Simulation summary

When Sb on Zr's site in monoclinic ZrO2 (P21/c) (charge +1) is calculated with DFT (r2SCAN), the nearest-neighbor Sb–O distance is 1.96 Å, the Sb–O stretching force constant for the nearest O atom is 12.0 eV/Å², the distance between Sb and its 2nd closest neighboring O atom is 1.98 Å, the Sb–O stretching force constant for the 2nd nearest O atom is 10.5 eV/Å², the 3rd to 5th shortest Sb–O interatomic distance is 2.03 Å and the radial force constant per pair for the 3rd to 5th shortest Sb–O distances is 7.6 eV/Å².